Simulation summary

formula  symmetry  system  theory  result
Ta2RhZn  P4mm  without spin polarization  DFT-r2SCAN  V/N 15.9 Å^3/atom
Ge2O3  P2_1/c  -  r²SCAN+U  net spin moment 0.00 μB per atom
BiRh2O6  Pnnm  (1 0 3) facet  DFT-r2SCAN  WF 5.74 eV
MnFe3B2  Pmmn  -  DFT-r2SCAN  bulk modulus B0 212 GPa
K3BaNb2Mo2O12  Fdd2  -  DFT-PBEsol  net spin moment 0.00 μB per atom
HoTi3Sn  Pmma  -  PET-OMat, harmonic, on a structure that the potential relaxed and DFT didn't  lowest zone-center optical phonon frequency (MLIP, imaginary shown as negative) 18 1/cm; MLIP highest zone-center phonon frequency without the non-analytical correction 270 1/cm; minimum phonon frequency over cell-doubling q-points with a machine-learned interatomic potential (negative values denote imaginary frequencies) 9 1/cm; largest imaginary phonon frequency from a machine-learning potential (given as negative, 0 if none) 0 1/cm; MLIP maximum phonon frequency 270 1/cm; average phonon frequency from a machine-learning interatomic potential 152 1/cm
TaRe4C5  Amm2  (1 3 1) facet  DFT-r2SCAN  surface energy σ 3.57 J m-2
FeNi3Ge4  R3  double counting: fixed, bands: r2scan, kelvin: 600  r²SCAN+DMFT at 600 K with a fixed double counting  magnetic-ion PDOS normalized to the total DOS at the poorer DMFT gap edge (0 when the gap is absent or determined by a wide band) 0.00 %
Ti3TcO8  C222  -  DFT-r2SCAN  maximum local magnetic moment 1.63 μB; Js 0.00 T; ferromagnetic stabilization energy relative to the lowest competing magnetic order -32 meV per magnetic atom
Sr3Co2O5Br2  C2  -  r²SCAN+U+rVV10  enthalpy of formation -2.15 eV per atom
Co2TiSi  Fm-3m  double counting: fixed, kelvin: 600  r²SCAN+DMFT at 600 K with a fixed double counting  magnetic-ion PDOS normalized to the total DOS at the poorer DMFT gap edge (0 when the gap is absent or determined by a wide band) 0.00 %
Bi2IrVTe6  P-1  -  r²SCAN+rVV10  maximum local magnetic moment 1.23 μB; Js 0.00 T; Fermi-level spin polarization magnitude 0.00 %; ferromagnetic stabilization energy relative to the lowest competing magnetic order -38 meV per magnetic atom
Zn2GaAlSb2Se2  P2_1  -  r²SCAN+rVV10  crystallographic density Dx 5.12 g/cc; ΔE vs. competing phases 42 meV/atom; cohesive energy per atom 3.13 eV per atom
YAl3Se6  C2/c  -  r²SCAN+rVV10  V/N 25.4 Å^3/atom
ZnInPTe  P3m1  light: sun, lifetime: 1, gap: HSE06, bands: semilocal  a photovoltaic cell's simulation (drift-diffusion, with HSE06's gap and AMSET on r²SCAN's bands)  solar cell efficiency 13.9 %; open-circuit voltage under solar illumination 0.49 V; Jsc/Pin under sunlight 404 mA/W; FF (solar illumination) 71 %
TaMo2C2  P6_3/mmc  -  DFT-r2SCAN  computed band gap Eg 0.00 eV
In2W2O7  C2/c  -  DFT-HSE06  computed smallest valence-to-conduction band separation at the same k-point 1.94 eV; bandgap calculated with spin–orbit coupling (SOC) 1.76 eV; crystallographic density Dx 6.95 g/cc; ΔE vs. competing phases 59 meV/atom
ZnBe3WN4  R3m  -  DFT-HSE06  computed band gap Eg 1.94 eV
BaHgGe2O6  P-1  without spin polarization  DFT-r2SCAN  enthalpy of formation -1.85 eV per atom
LiV3Mo6N12  P21/c  -  DFT-PBEsol  enthalpy of formation -0.82 eV per atom
Ca4Y4Mn2Fe3Zr3O24  Cc  -  DFT-HSE06  computed smallest valence-to-conduction band separation at the same k-point 2.40 eV
AgCo2O4  Pbcm  -  r²SCAN+U  enthalpy of formation -0.89 eV per atom
FrDy2AlO5  R-3c  -  DFT-r2SCAN  enthalpy of formation -3.22 eV per atom
Ga3P4  Cm  -  r²SCAN+rVV10  net spin moment 0.00 μB per atom